Computed values

At the r2SCAN on r2SCAN+rVV10 geometries level, an O atom (in CHO2; bonded to C, and to Sn of the surface) of the adsorbed product of the step OH* + HCOOH → O2CH* + H2O on hydroxylated rutile SnO2(110), with 4.7 terminal OH and 4.7 bridging OH per nm² (coverage 0.78 per nm²) (remark: the product may have lower forms) shows a Bader charge of O (ground state) of -1.25 e, a Bader charge of O (with the core hole, counting its charge) of -0.73 e and an adsorbate's gain of Bader electrons with the core hole (which overstates the charge transfer) of 0.23.